GGA-PBEsol gives Ba$_3$TiFe$_2$O$_9$ in P-3m1 an energy of formation of -2.5 eV per atom.
TASK predicts that the (010) surface of SrAgBi in Pnma (film thickness 9.9 Å) has an ionization potential of 3.1 eV.